DFT results

crystal, case, theory, remark, result
cleavage of the MoF3Cl2–Cl bond in gas-phase MoF3Cl3, -, ωB97M-V//ωB97X-D3(BJ), not checked against measurements, bond dissociation energy at 0 K 1.33 eV
dissociation of CH3I* into CH3* and I* on N-terminated ε-TaN(10-11), -, r²SCAN+rVV10//rev-vdW-DF2, not checked against measurements, energy of reaction with all species adsorbed separately -2.38 eV
clean Mo(110), "reaction Mo(NtBu)2(NMe2)2 → Mo(NtBu)2(NMe2)* + NMe2* (Mo(NtBu)2(NMe2)2 = bis(tert-butylimido)bis(dimethylamido)molybdenum) at a full inhibitor layer of aniline (bound by aniline → C6H6N* + ½ H2; 2.6 per nm²), less one molecule per cell,, 1.54 nm² periodic slab model", rev-vdW-DF2//r²SCAN+rVV10, "not checked against measurements; a product has no bond to the surface, and might desorb", reaction energy from the separated reactants to the adsorbed products -0.88 eV
gas-phase reaction [Hf(NH2)4]2 → 2 Hf(NH2)4, -, a collision-limit estimate on ωB97M(2)//PBE0-D3(BJ), not checked against measurements, common logarithm of an upper bound on the high-pressure-limit rate constant in s⁻¹ at 200 °C 1.6; common logarithm of an upper bound on the high-pressure-limit rate constant in s⁻¹ at 300 °C 5.0; common logarithm of an upper bound on the high-pressure-limit rate constant in s⁻¹ at 400 °C 7.4